First-principles data

Task: estimate the PET-OMat-S (machine-learned potential) result for In4AlAsN2Sb2 [Cm] (remark: doubtful: the cell and its end members may not have kept one structure).
Answer: alloy formation enthalpy from the Cm parent compounds In4AlAs3Sb2 and In4AlN3Sb2 61.73 meV atom⁻¹